{"formula": "BaInTaO5", "sg": "C2/c, monoclinic", "case": "neutral vacant barium site, 32-atom cell, from the pure elements", "xc": "DFT (r2SCAN)", "ΔE_f [eV]": 10.12}
{"formula": "MgLaSn", "sg": "I4/mmm, tetragonal", "case": "neutral vacant tin site, 30-atom cell, from the pure elements", "xc": "DFT (r2SCAN)", "ΔE_f [eV]": 2.83}
{"formula": "InGa3AsSb3", "sg": "R3m", "case": "neutral In-on-Sb antisite (next to 3 Ga and 1 In), 32-atom cell, from the pure elements", "xc": "PET-MAD-S 1.6 (machine-learned potential)", "ΔE_f [eV]": 1.48}
{"formula": "YSc2RhAl3Si2", "sg": "Amm2", "case": "neutral Y-on-Al antisite (site 2 of 2), 36-atom cell, from the pure elements", "xc": "DFT-PBEsol", "ΔE_f [eV]": 2.05}
{"formula": "Pt2NiGe4", "sg": "R-3m, rhombohedral", "case": "neutral vacant platinum site, 28-atom cell, from the pure elements", "xc": "r2SCAN+rVV10", "ΔE_f [eV]": 1.78}
{"formula": "Ti2CuAl3", "sg": "P3m1, trigonal", "case": "neutral vacant aluminum site (site 2 of 3), 24-atom cell, from the pure elements", "xc": "DFT (LDA)", "remark": "doubtful: it includes the strain energy of another functional's geometry", "ΔE_f [eV]": 1.43}
{"formula": "CuGaSnSe4", "sg": "I-4, tetragonal", "case": "neutral vacant selenium site, 35-atom cell, from the pure elements", "xc": "DFT-PBEsol", "ΔE_f [eV]": 1.63}
{"formula": "V11Ir", "sg": "C2/m, monoclinic", "case": "neutral vacant vanadium site (site 4 of 5), 24-atom cell, V-rich", "xc": "hybrid DFT (HSE06)", "remark": "doubtful: it includes the strain energy of another functional's geometry", "ΔE_f [eV]": 3.57}
{"formula": "LaAu3In4", "sg": "P4/mmm, tetragonal", "case": "neutral vacant indium site, 32-atom cell, from the pure elements", "xc": "PET-OMat-S (machine-learned potential)", "ΔE_f [eV]": 0.80}
{"formula": "AA-stacked graphite (carbon)", "case": "neutral hydrogen interstitial, 72-atom cell, from the pure elements", "xc": "SCAN", "remark": "doubtful: it includes the strain energy of another functional's geometry", "ΔE_f [eV]": 2.77}
{"formula": "La2MnRh3Sb4", "sg": "P-4m2, tetragonal", "case": "neutral vacant antimony site (site 3 of 3), 30-atom cell, from the pure elements", "xc": "DFT-PBEsol", "ΔE_f [eV]": 3.07}
{"formula": "HgZn2S3", "sg": "Pmm2, orthorhombic", "case": "neutral vacant zinc site (site 2 of 3), 48-atom cell, from the pure elements", "xc": "DFT-PBEsol", "ΔE_f [eV]": 3.65}